## unsupported 8-cation-layer Hf₀.₅Zr₀.₅O₂ (-111) slab cleaved from the monoclinic P21/c phase, alternating Hf/Zr planes, optimized in-plane lattice constants, areas from the as-cut cell, no adsorbates
r²SCAN+rVV10 results
remark: not checked against measurements
mean Bader charge of the cations in cation layer 1 from the higher-vacuum-level face: 2.63 e
mean Bader charge of the cations in cation layer 2 from the higher-vacuum-level face: 2.66 e
mean Bader charge of the cations in cation layer 3 from the higher-vacuum-level face: 2.66 e
mean Bader charge of the cations in cation layer 4 from the higher-vacuum-level face: 2.66 e
mean Bader charge of the cations in cation layer 5 from the higher-vacuum-level face: 2.66 e
mean Bader charge of the cations in cation layer 6 from the higher-vacuum-level face: 2.66 e

## a free-standing (001) film of 6 cation layers cut from polar orthorhombic (Pca21) HfO2, polar axis c, with 3 H2O taken up on each face per 26 Å² cell, faces named by its polarization as cut
r²SCAN+rVV10 results
remark: not checked against measurements; the film left that phase as it relaxed, and what it became depends on the search
mean cation q_Bader (cation layer 1 from the +P face): 2.66 e
mean cation q_Bader (cation layer 2 from the +P face): 2.65 e
mean cation q_Bader (cation layer 3 from the +P face): 2.65 e
mean cation q_Bader (cation layer 4 from the +P face): 2.65 e
mean cation q_Bader (cation layer 5 from the +P face): 2.65 e
mean cation q_Bader (cation layer 6 from the +P face): 2.66 e

## a free-standing (111) film of 2 cation layers cut from cubic P-43m ZrO2, bare
r²SCAN+rVV10 results
remark: not checked against measurements; the film left that phase as it relaxed, and what it became depends on the search
layer-averaged cation Bader charge (cation layer 1 from the surface, mean of top and bottom): 2.68 e